| Crystal | Case | Theory | Remark | Infrared intensity (per cell, field normal to the surface) [km/mol] |
|---|---|---|---|---|
| (101) surface of α-cristobalite SiO2 with 4.9 Q³ silanols/nm² | band of the C-C stretch of CH bonded to two C and Hf (mixed with the bend of CH bonded to two C and Hf; the higher in wavenumber of 2 such; 4 modes per cell) at the reacting site after the step O-Hf(C5H5)2Cl* + H2O → O-Hf(C5H5)2(OH)* + HCl (earlier: HfCp2Cl2 binds at O-H and loses Cl as HCl), A_cell = 1.6 nm² | PBEsol | not checked against measurements; another conformer than in r2SCAN+rVV10; the product may have lower forms | 1.0 |